Crystal & Symmetry & Case & Functional & Remark & Result & lab value \\
\hline
Hf6TaWC8 & I4/mmm & - & PET-OMAD-S (machine-learned potential) & - & cell volume per atom 12 Å^3/atom & - \\
InGaNAs & P3m1 & - & LDA & - & near-Fermi-level density of states (DOS, window half-width ≈ 0.2 eV) 0.116 states/eV per atom & - \\
SnSi3 (11-20) surface & P3m1 & 6.1 Å film, hydrogen-capped & LDA & - & valence band maximum below the vacuum level 5.2 eV & - \\
Hf2Ta2NbC5 & Cm & - & r2SCAN & - & a-axis lattice constant 5.554 angstrom; unit-cell parameter b 3.207 angstrom; lattice constant c 13.21 angstrom & - \\
TiCrV2O8 & C2/m & - & PBE & - & calculated bandgap energy 0.0 eV & - \\
BiSbSeTe2 & Pm & - & SevenNet-l3i5+D3(BJ) (machine-learned potential) & - & polycrystalline shear modulus in the Voigt-Reuss-Hill approximation 15.65 GPa; E_Hill 41.12 GPa; Hill-averaged Poisson ratio 0.313 & - \\
InAlN2 (110) surface & I-42d & 5.0 Å film & PBEsol & - & mean distance to the closest neighbouring atom 1.890 angstrom; film thickness measured between the outermost atomic centers 3.688 angstrom; minimum distance between any two atoms 1.804 angstrom & - \\
SrNi2As2 & I4/mmm & neutral arsenic vacancy, under +1.2% of biaxial strain in the (001) plane (on the ordered crystal's own axes), 25-atom cell & PBE & - & near-Fermi-level density of states (DOS, window half-width ≈ 0.4 eV) 0.581 states/eV per atom & - \\
rutile TiO2 & P42/mnm & (100) surface, 6.9 Å film & r2SCAN+rVV10 & doubtful: it includes the strain energy of another functional's geometry & surface formation energy 1.3 J/m² & TiO2 (rutile, P42/mnm): mean surface energy = 2.2 J/m² (calorimetry) \\
SiGeC2 & P4/mmm & - & GFN1-xTB (tight binding) & - & bulk modulus B_0 205 GPa & - \\
Au4NI (100) surface & I-4m2 & 10.8 Å film & PBEsol & - & vacuum work function 4.4 eV & - \\
orthorhombic InS & - & neutral sulfur self-interstitial, 32-atom cell, In-rich & optB86b-vdW & doubtful: it includes the strain energy of another functional's geometry & defect formation enthalpy ΔH_f 2.4 eV & - \\
Ge3Si & Cm & - & r2SCAN & - & cell volume per atom 22 Å^3/atom & - \\
pyrite-type PdS2 & Pa-3 & - & PBEsol & doubtful: it includes the strain energy of another functional's geometry & heat of formation -0.3 eV/atom & PdS2 (Pbca): formation enthalpy = -78.211 kJ/mol, or -0.2702 eV/atom (298 K) \\
Pd (001) surface & - & 17.6 Å film & EAM (force field) & - & surface formation energy 1.6 J/m² & Pd (fcc, Fm-3m): mean surface energy = 2.1 J/m² \\
Pd2GeSi (010) surface & P21/m & 6.9 Å film & PBEsol & - & surface formation energy 1.4 J/m² & - \\
pyrite-type OsSe2 & - & bromine incorporated on the selenium sublattice, 1 in 16 & PET-MAD-S 1.6 (machine-learned potential) & - & ΔE_sub 1.2 eV & - \\
InGaSe2 & P4/mmm & - & r2SCAN & - & near-Fermi-level density of states (DOS, window half-width ≈ 0.4 eV) 0.370 states/eV per atom & - \\
WSSe & Cm & - & r2SCAN+D3(BJ) & - & a-axis lattice constant 27.32 angstrom; unit-cell parameter b 3.237 angstrom; lattice constant c 6.678 angstrom; D_calc 8.452 g/cm^3; mean distance to the closest neighbouring atom 2.450 angstrom; lattice parameter β (conventional cell) 101.1 degrees & - \\
scheelite-type ThGeO4 (001) surface & - & 14.3 Å film & r2SCAN+D3(BJ)-ATM & - & electron affinity 2.5 eV & - \\
Zn2AsBr & R3m & - & HSE06 & - & calculated E_g^dir 0.291 eV & - \\
IrCo2Ag & Pmmm & (110) surface, 6.4 Å film & PBEsol & - & surface formation energy 1.9 J/m² & - \\
vacancy-ordered double perovskite Cs2PtI6 & - & indium incorporated on the platinum sublattice, 1 in 4 & PBEsol & doubtful & net spin magnetization integrated over the cell 0.379 μB; highest spin magnetic moment among all atomic sites 0.019 μB & - \\
SnBiSbTe4 & R3m & isolated sheet, 2 layers & rev-vdW-DF2 & doubtful & electron affinity 4.5 eV & - \\